Simulation summary

| crystal | space group | case | theory | calculated VBM–CBM gap [eV] | measured |
|---|---|---|---|---|---|
| HfSi5N8 | I-4, tetragonal | - | DFT (PBE) | 3.35 | - |
| aluminum nitride | Fm-3m, cubic | - | HSE06@PBE | 5.99 | AlN (P63mc): band gap = 6.1 eV (direct) |
| SrZnTe2 | P3m1, trigonal | under 0.5 GPa | HSE06@PBE | 1.39 | - |
| TiMoGe2 | P-6m2 | +1.6% biaxial strain in the (0001) plane | PBEsol+SOC | 0.00 | - |